Computed values

PBEsol run on TaTi3Ru4Ni4Pt4 (space group Immm) finished: electronic DOS in a window of about ±0.4 eV centered on the Fermi energy = 0.864 states/eV per atom, excess enthalpy over a mechanical mixture of Pmmm TaRuNiPt and Pmmm TiRuNiPt = -2.692 meV atom⁻¹
PBEsol run on tetragonal RuCuAl3 (space group I4mm, tetragonal), neutral Ru on the Cu site (Ru_{Cu}), 25-atom cell finished: electronic DOS in a window of about ±0.4 eV centered on the Fermi energy = 0.235 states/eV per atom